First-principles data

| Compound | Space group | System | Theory | Remark | Result |
|---|---|---|---|---|---|
| Hf4IrAuSi4 | P4/m | - | HSE06 | - | theoretical band gap 0.00 eV |
| monoclinic Zr$_8$N$_7$ | #12 | neutral nitrogen interstitial, 30-atom cell | r²SCAN | - | density of states within about 0.4 eV of the Fermi level 0.331 states/eV per atom |
| orthorhombic InGaPSb | #24 | - | HSE06 | - | theoretical widest gap near the Fermi level 1.004 eV; theoretical gap between filled and empty levels 1.004 eV |
| tetragonal Sr$_2$Ir$_3$PtGa$_4$ | #115 | neutral platinum interstitial, 30-atom cell, from the pure elements | LDA | doubtful: it includes the strain energy of another functional's geometry | defect formation energy 1.05 eV |
| orthorhombic WAlO$_4$ | #65 | tungsten-site cadmium, 1 in 4 | SCAN+rVV10 | - | density of states within about 0.4 eV of the Fermi level 0.003 states/eV per atom |
| rhombohedral Sr$_4$S$_3$ | #166 | (10$\bar{1}$1)-oriented surface, 10.9 Å film | r2SCAN+SOC | - | density of states within about 0.2 eV of the Fermi level 0.300 states/eV per atom |
| InGa2P2Sb | Cm | neutral P vacancy (next to 3 Ga and 1 In), 36-atom cell | PBEsol | - | theoretical gap between filled and empty levels 0.000 eV |
| Sn3SbBi3 | P-1 | - | BEEF-vdW | - | density of states within about 0.4 eV of the Fermi level 0.538 states/eV per atom |
| orthorhombic GaSF | #58 | - | r2SCAN+D3(BJ) | - | theoretical smallest direct gap 3.669 eV |
| tetragonal Rb$_3$NiO$_2$ | #136 | (100)-oriented surface, 9.3 Å film | PBEsol | - | net moment 0.17 μB per atom |
| tetragonal Ga$_3$PAsSb | #115 | neutral phosphorus interstitial, 24-atom cell | r²SCAN | - | largest shift of a host atom 1.117 Å |
| tetragonal Au$_6$AgIn$_2$ | #136 | (100)-oriented surface, 17.8 Å film | GAM | - | density of states within about 0.2 eV of the Fermi level 0.315 states/eV per atom |